Task: estimate the DFT-r2SCAN result for rhombohedral LaLiAuAg (space group R3m).
Answer: heat of formation -0.40 eV atom⁻¹

Q: What does SevenNet-l3i5 (machine-learned potential) give for Ga7P6Sb (space group R3m) (on the lattice of In7P6Sb)?
A: The frequency of the lowest Γ-point optical mode (negative values denote imaginary frequencies) is 35.71 1/cm.

Q: What does DFT-HSE06 give for orthorhombic InGa4As4P (space group Imm2)?
A: The calculated E_g^dir is 1.271 eV.

Q: What does revTPSS give for rhombohedral HfZr2Se6 (space group R-3) (remark: doubtful: it includes the strain energy of another functional's geometry)?
A: The heat of formation is -1.40 eV atom⁻¹.

Q: What does SevenNet-0 (machine-learned potential) give for monoclinic Cu2Al2SeS3 (space group C2)?
A: The transverse acoustic velocity v_T in polycrystalline form is 2.732 km s⁻¹ and the Debye temperature from elastic constants is 338.9 K.

Task: estimate the DFT (LDA) result for cubic TaOs2In (space group Fm-3m).
Answer: electronic DOS in a window of about ±0.2 eV centered on the Fermi energy 0.067 states/eV per atom

Q: What does MS0 give for trigonal HfNb2TaN4 (space group P3m1)?
A: The mean atomic volume is 10.7 Å³/atom.

Task: estimate the HSE06+D3(BJ) result for orthorhombic CN2OS2 (space group P212121) (at 2 GPa) (remark: without LO-TO splitting).
Answer: maximum zone-center phonon frequency (no LO-TO splitting) 2288 1/cm

Task: estimate the DFT-HSE06 result for monoclinic Al2S2Se (space group Cc).
Answer: calculated E_gap 3.96 eV

Task: estimate the DFT (LDA) result for hexagonal MoTaS2Se2 (space group P-6m2) (remark: doubtful: it includes the strain energy of another functional's geometry).
Answer: heat of formation -0.94 eV atom⁻¹

Task: estimate the DFT-PBEsol result for rhombohedral BaCdS2 (space group R-3m).
Answer: harmonic mean of the directional hole effective masses 0.894 mₑ, elastic constant C11 30.82 GPa, elastic constant C12 19.52 GPa, elastic constant C13 24.99 GPa and elastic constant C33 68.32 GPa

Q: What does DFT-PBEsol give for tetragonal MnFe2Al3 (space group P4/mmm) (at 12 GPa)?
A: The magnetic moment is 0.51 μB per atom.

Task: estimate the DFT-HSE06 result for orthorhombic BaCaCu4Si4 (space group Cmmm).
Answer: bulk modulus B 83 GPa

Task: estimate the DFT (LDA) result for monoclinic ordered Al0.5Ga0.5Se (space group Cm).
Answer: heat of formation -0.64 eV atom⁻¹

Q: What does DFT-PBEsol give for orthorhombic MoRu3 (space group Pmmn)?
A: The heat of formation is -0.04 eV atom⁻¹.

Task: estimate the DFT-PBEsol result for tetragonal WMo2Pt (space group P42/mmc).
Answer: electronic DOS in a window of about ±0.2 eV centered on the Fermi energy 0.917 states/eV per atom, polycrystalline shear modulus in the Voigt-Reuss-Hill approximation 103.2 GPa, Young's modulus (Voigt–Reuss–Hill average) 277.7 GPa, elastic constant C11 558.5 GPa, elastic constant C12 174.9 GPa and elastic constant C13 168.4 GPa

Q: What does DFT-HSE06 give for monoclinic CdPbC4N4S4 (space group C2)?
A: The mean atomic volume is 22.2 Å³/atom.

Q: What does DFT-HSE06 give for orthorhombic SrO2 (space group Immm)?
A: The D_calc is 4.349 g/cm³, the average nearest-neighbor distance is 1.832 Å, the unit cell dimension a is 4.201 Å, the b is 4.444 Å, the c-axis lattice parameter is 4.893 Å and the shortest interatomic distance involving Sr is 2.555 Å.
Experiment gives SrO2 (tetragonal, I4/mmm) a density of 4.78 g/cm³ (298 K).

Q: What does HSE12s give for tetragonal Au2AgIn2Sn (space group P-4m2) (-1.5% biaxial strain in the (001) plane) (remark: doubtful)?
A: The total energy per atom referenced to zero strain is 2.830 meV per atom.

Task: estimate the r2SCAN+rVV10 result for monoclinic Na2TiCrTe4 (space group P2/m) (remark: doubtful).
Answer: electronic DOS in a window of about ±0.2 eV centered on the Fermi energy 0.251 states/eV per atom

Task: estimate the DFT-PBEsol result for Ni3S (space group Cmcm) (on the lattice of Pd3S).
Answer: electronic DOS in a window of about ±0.2 eV centered on the Fermi energy 1.727 states/eV per atom

Q: What does DFT-HSE06 give for tetragonal ordered Hg0.5Zn0.5Te (space group I-42d) (at 4.5 GPa)?
A: The frequency of the lowest Γ-point optical mode (negative values denote imaginary frequencies) is 22.46 1/cm.

Q: What does DFT-PBEsol give for cubic Ba2CrNbO6 (space group Fm-3m) (remark: not the ground state)?
A: The heat of formation is -2.81 eV atom⁻¹.

Task: estimate the DFT (LDA) result for cubic K3WS4 (space group I-43m).
Answer: electronic DOS in a window of about ±0.4 eV centered on the Fermi energy 0.495 states/eV per atom

Q: What does MS0 give for tetragonal YHf2N3 (space group I4/mmm) (remark: doubtful: the pseudopotential, basis or grid may have caused an error)?
A: The heat of formation is -1.75 eV atom⁻¹.

Q: What does DFT-HSE06 give for orthorhombic Pt2B (space group Pnnm)?
A: The bulk modulus B is 244 GPa.

Task: estimate the r2SCAN+rVV10 result for tetragonal Ni2CuAl (space group I4/mmm).
Answer: mean atomic volume 11.2 Å³/atom

Task: estimate the DFT-HSE06 result for rhombohedral Ir2CuAl4 (space group R-3m).
Answer: electronic DOS in a window of about ±0.2 eV centered on the Fermi energy 0.175 states/eV per atom

Task: estimate the optB86b-vdW result for rhombohedral In7N3Sb4 (space group R3).
Answer: electronic DOS in a window of about ±0.4 eV centered on the Fermi energy 0.223 states/eV per atom

Q: What does DFT-HSE06 give for HgIn4As4Se (space group R3m) (remark: doubtful: the gap is so narrow that the bands may be inverted)?
A: The harmonic mean of the directional hole effective masses is 0.070 mₑ.

Q: What does DFT-PBEsol give for rhombohedral Zr2Mo3Al (space group R-3m) (remark: doubtful)?
A: The ρ × λ (directional average) is 9.653 10⁻¹⁶ Ω m².

Q: What does DFT (LDA) give for monoclinic Bi2TlO4F (space group C2/m) (remark: doubtful: it includes the strain energy of another functional's geometry)?
A: The heat of formation is -1.56 eV atom⁻¹.